First-principles data

Task: estimate the HSE06-D3(BJ)//r2SCAN+rVV10 result for the etch step (*O)2SiF(OH) + HF(g) + NH3(g) → (*O)2SiF2 + H2O(g) + NH3(g) (HF replacing OH, with NH3 as the proton's relay) on hydroxylated α-quartz SiO2(0001) (9.7 geminal silanols/nm²) (cell area 1.44 nm²).
Answer: calculated energy gap E_g of the thin slab with its surface states prior to the reaction 7.45 eV, pre-reaction highest occupied energy level of the slab with respect to vacuum -9.12 eV, slab conduction band minimum (CBM) including surface states, relative to vacuum, before reaction -1.67 eV, calculated post-step slab gap (thin slab, incl. surface states, free of gaseous products) 7.41 eV, vacuum-aligned highest occupied level of the product slab, free of gaseous products -9.10 eV and vacuum-aligned lowest unoccupied level of the product slab, free of gaseous products -1.69 eV

Task: estimate the HSE06-D3(BJ)//r2SCAN+rVV10 result for the reaction N-H* + SiMe3(NHSiMe3) → N-SiMe2(NHSiMe3)* + CH4 (first ligand exchange) on (0001) surface of β-Si3N4 covered with NH2 (6.0 nm⁻²) and NH (6.0 nm⁻²) (cell area 1.50 nm²).
Answer: calculated initial band gap E_g of the thin slab with its surface states 4.14 eV, vacuum-aligned highest occupied eigenvalue of the initial slab -4.87 eV, lowest unoccupied orbital energy of the unreacted slab on the vacuum scale -0.73 eV, calculated band gap of the thin slab at the transition state (surface states included) 3.97 eV, calculated E_LUMO − E_HOMO of the thin slab after the step (surface states counted, any volatile product removed) 4.28 eV and E_HOMO (slab, vs. vacuum, after reaction, any gas product removed) -5.19 eV

Q: What does HSE06-D3(BJ)//r2SCAN+rVV10 give for the reaction O-H* + InMe3 → O-InMe2* + CH4 (first ligand exchange) on OH/H-terminated Si(100)-(2×1) (one of each per dimer, all OH on the same side of the dimer row) (cell area 1.18 nm²) (remark: its k-points omit Γ, so the gap may be too wide)?
A: The calculated initial band gap E_g of the thin slab with its surface states is 1.99 eV, the vacuum-aligned highest occupied eigenvalue of the initial slab is -5.25 eV, the lowest unoccupied orbital energy of the unreacted slab on the vacuum scale is -3.26 eV, the calculated band gap of the thin slab at the transition state (surface states included) is 1.98 eV, the calculated E_LUMO − E_HOMO of the thin slab after the step (surface states counted, any volatile product removed) is 1.95 eV and the E_HOMO (slab, vs. vacuum, after reaction, any gas product removed) is -4.97 eV.

Q: What does HSE06-D3(BJ)//r2SCAN+rVV10 give for the etch step *Al + *OH + HF(g) + H2O(g) → *Al-F + H2O(g) + H2O(g) (HF turning OH into H2O, with H2O as the proton's relay) on AlN(0001) with 75% of the top-layer Al atoms terminated by OH and 25% by H2O (cell area 1.00 nm²) (remark: one edge is a state of the slab's back; the polar slab has an unscreened field; the surface is metastable, as it has a lower form)?
A: The calculated energy gap E_g of the thin slab with its surface states prior to the reaction is 4.01 eV, the pre-reaction highest occupied energy level of the slab with respect to vacuum is -7.56 eV and the slab conduction band minimum (CBM) including surface states, relative to vacuum, before reaction is -3.55 eV.

Task: estimate the r2SCAN+rVV10 result for the reaction GeH3SiH3(g) + H* → SiH3* + GeH4(g) (exchange with a surface group; the two bonds swap partners) at a surface Ge atom next to Ge on (001)-oriented silicon with a chemisorbed hydrogen adlayer (2×1 reconstruction) (cell area 2.36 nm²) (remark: its k-points omit Γ, so the gap may be too wide).
Answer: calculated initial band gap E_g of the thin slab with its surface states 1.99 eV, calculated band gap of the thin slab at the transition state (surface states included) 1.64 eV and calculated E_LUMO − E_HOMO of the thin slab after the step (surface states counted, any volatile product removed) 1.99 eV

Q: What does HSE06-D3(BJ)//r2SCAN+rVV10 give for the etch step (*Ge)(*GeH)2GeH + HBr(g) → (*Ge)(*GeH)GeHBr + *GeH2 (HBr breaking the Ge-Ge chain bond) on Ge(110):H (1 H per top Ge) (cell area 1.36 nm²) (remark: its k-points omit Γ, so the gap may be too wide)?
A: The calculated energy gap E_g of the thin slab with its surface states prior to the reaction is 2.47 eV, the pre-reaction highest occupied energy level of the slab with respect to vacuum is -5.14 eV, the slab conduction band minimum (CBM) including surface states, relative to vacuum, before reaction is -2.67 eV, the calculated thin-slab band gap including surface states at the transition state is 2.03 eV and the calculated energy gap E_g of the thin slab with its surface states after reaction, before product desorption is 2.37 eV.

Task: estimate the HSE06-D3(BJ)//r2SCAN+rVV10 result for the etch step (*C)3Si(OH) + HBr(g) → (*C)3SiBr + H2O(g) (HBr replacing OH) on OH-covered 4H-SiC(0001) (one OH on each outermost Si) (cell area 0.98 nm²) (remark: on the hexagonally stacked one of this polytype's two terraces; the saddle covers only a later part of the step; the saddle may be that of another motion).
Answer: calculated thin-slab band gap including surface states at the transition state 2.42 eV